Simulation summary

When LaYMo2N6 in #6 (uniaxially strained by -2.4% along [001]) is calculated with DFT (PBEsol) (remark: without LO-TO splitting), the maximum zone-center phonon frequency (no LO-TO splitting) is 932 cm^-1.
We ran PBEsol+DMFT on Zr2VC3 in #139 and found that its largest persistent d-electron local moment in the paramagnet is 0.199 μB, its maximum short-time (τ = 0) d-shell moment is 1.753 μB and its ratio of the quasiparticle effective mass to the band mass is 1.142.
We ran DFT-LDA on ordered K0.75Rb0.25I in #65 (remark: doubtful: it includes the strain energy of another functional's geometry) and found that its enthalpy of formation is -1.75 eV atom⁻¹.
We ran r2SCAN meta-GGA on Ti6AgGa in #187 and found that its atomic volume is 16.6 Å³/atom.